According to r²SCAN with HSE06 band edges, a vacant oxygen site (VO) in tristrontium tungstate [P21/c] (crystallographic site 4e at (0.39, 0.05, 0.28), synthesis conditions most favoring the defect) (remark: further charges may be stable; From another starting structure this defect rearranged the whole cell, so a lower form exists, its energies are upper limits, and its levels may be wrong) has a formation energy with Fermi level in mid gap of -0.72 eV.
According to r²SCAN+rVV10 with HSE06 band edges, antisite antimony on the aluminum sublattice (SbAl) in ordered In0.5Al0.5Sb [R3m] (growth conditions most conducive to defect formation) has a formation energy with Fermi level in mid gap of 1.43 eV.
According to r²SCAN with HSE06 band edges, a vacant tellurium site (VTe) in IrSbTe [P213] (growth conditions most conducive to defect formation) (remark: further charges may be stable) has a formation energy with Fermi level in mid gap of 3.20 eV.
According to r²SCAN with HSE06 band edges, Li vacancy in Li2SrGeS4 [I-42m] (in the growth that favours it most) (remark: further charges may be stable) has a formation energy with Fermi level in mid gap of 0.12 eV.
At the r²SCAN with HSE06 band edges level, lanthanum at the calcium position (LaCa) in minrecordite CaZn(CO3)2 (growth conditions most conducive to defect formation) shows a formation energy with Fermi level in mid gap of 0.79 eV.
According to r²SCAN with HSE06 band edges, O on S's site in Na2Ba2UO2S4 [P-1] (site 2i at 0.1 0.2 0.62, in the growth that favours it most) has a formation energy with Fermi level in mid gap of 0.46 eV.
According to r²SCAN with HSE06 band edges, Mg on Al's site in chalcopyrite GaAlAs2 [I-42d] (in the growth that favours it most) (remark: further charges may be stable) has a formation energy with Fermi level in mid gap of 0.24 eV.
According to r²SCAN with HSE06 band edges, a carbon interstitial defect (C_i) in zircon-type hafnium orthosilicate (growth conditions most conducive to defect formation) (remark: further charges may be stable) has a formation energy with Fermi level in mid gap of 6.99 eV.
At the r²SCAN with HSE06 band edges level, zirconium at the lanthanum position (ZrLa) in lanthanum monosilicate [C2/c] (Wyckoff site 8f, x = 0.15, y = 0.12, z = 0.83, optimal growth conditions for forming this defect) shows a formation energy with Fermi level in mid gap of -0.49 eV.
At the r²SCAN with HSE06 band edges level, a vacant sulfur site (VS) in Cd2ZnS3 [Imm2] (2b site (0, 0.5, 0.72), under growth conditions most favorable to the defect) (remark: further charges may be stable) shows a formation energy with Fermi level in mid gap of 1.20 eV.
At the r²SCAN with HSE06 band edges level, K on Ba's site in BaMg3(CO3)4 [R32] (in the growth that favours it most) (remark: further charges may be stable) shows a formation energy with Fermi level in mid gap of -1.66 eV.
At the r²SCAN with HSE06 band edges level, interstitial N in Hf2N2S [P-3m1] (in the growth that favours it most) shows a formation energy with Fermi level in mid gap of 3.83 eV.